Co2NbAl in P4/mmm, tetragonal | r²SCAN | E_form: -0.3 eV/atom
Cs3BC7 in C2221, orthorhombic | r2SCAN+rVV10 | V/N: 32 Å3/atom
CuGeO3 in P42/nmc, tetragonal | r2SCAN+U+rVV10 | calculated density: 5.45 g/cm³ | formation energy with respect to competing phases: 67 meV atom⁻¹ [lab value: CuGeO3 (Pmma): density 5.11 g/cm³]
Cu15Mg6Cd4Sb5O30 in P-1, triclinic | r2SCAN+rVV10 | calculated density: 5.87 g/cm³ | formation energy with respect to competing phases: 35 meV atom⁻¹ | cohesive energy Ec: 4.43 eV/atom
AlZr3Si2Se3 in Pmmn, orthorhombic | r²SCAN | surface energy weighted by Wulff facet area fractions: 0.55 J m⁻² | relative area of the most exposed facet family in the Wulff construction: 72 % | equilibrium crystal shape (ECS) flatness: 5.13 | degree of elongation of the equilibrium particle shape: 1.03 | particle sphericity from the Wulff construction: 0.61 | nanoparticle formation energy (size 5 nm): -1.019 eV/atom
LiAlTa2WO10 in P-421m | r²SCAN | V/N: 11 Å3/atom
Li2TiN2 in Pmma, orthorhombic | HSE06 | theoretical energy band gap: 2.5 eV
SrCa2GeI2 in Fddd, orthorhombic | r2SCAN+rVV10 | V/N: 35 Å3/atom
Be2W3P4N12 in Cmcm | r2SCAN+rVV10 | E_form: -0.9 eV/atom
Ca5Ga6O14 in Cc | HSE06 | theoretical energy band gap: 3.8 eV
YHO in Pnma, orthorhombic | HSE06 | theoretical direct gap Eg^dir: 4.72 eV | theoretical energy gap including spin-orbit interaction: 3.97 eV [lab value: YHO (fcc): optical gap 3.6 eV (film, direct allowed transitions, approximate value)]
NaYAgScO4 in P21/m, monoclinic | r²SCAN | E_form: -2.8 eV/atom